La₂AgIn (Fm-3m)
functional: DFT-r2SCAN
ΔH_f: -0.45 eV/atom

BaIn₂Se₄ (Pnma)
functional: DFT-r2SCAN
ΔH_f: -1.20 eV/atom

CsMn₂SbBr₂ (P-1)
functional: r2SCAN+rVV10
ΔH_f: -0.99 eV/atom

W3Mo4Mn (Im-3m)
functional: DFT-r2SCAN
ΔH_f: 0.04 eV/atom

MoFe₂Ru₃ (R-3m)
functional: DFT-r2SCAN
ΔH_f: 0.07 eV/atom

NaCa₂CuS₃ (R3m)
functional: DFT-r2SCAN
ΔH_f: -1.68 eV/atom

CsInI₄ (P2₁/c)
functional: HSEsol
ΔH_f: -1.02 eV/atom

Ca3SiSe5 (R3m)
functional: DFT-r2SCAN
ΔH_f: -1.63 eV/atom